[r2SCAN on HSE06 geometries] monoclinic ZrO2 (P21/c), Ca on Zr's site next to a vacancy of O, charge +1, spin 1/2, on the O site with 3 Zr at a mean 2.09 Å, about C1 symmetry, nucleus: O with 2 Zr at 1.98 to 2.08 Å and 1 Ca at 2.27 Å, 2.83 Å from the atom with the most spin (remark: this charge is never the stable one; in a test radical the isotropic part was over 25% off the all-electron value): ¹⁷O Fermi contact term = -9.12 MHz, axial component of the ¹⁷O hyperfine tensor, (A∥ − A_iso)/2 = -8.23 MHz
[PBEsol on HSE06 geometries] α-Al2O3 (R-3c), Au on Al's site, charge -1, spin 1/2, about C1 symmetry, nucleus: O with 3 Al at 1.77 to 1.88 Å and 1 Au at 2.15 Å, 2.15 Å from the atom with the most spin: ¹⁷O Fermi contact term = 3.57 MHz, axial component of the ¹⁷O hyperfine tensor, (A∥ − A_iso)/2 = 0.64 MHz, nuclear quadrupole coupling constant of ¹⁷O = 1.87 MHz, spin density integrated over the atom's Voronoi cell = -0.002 electrons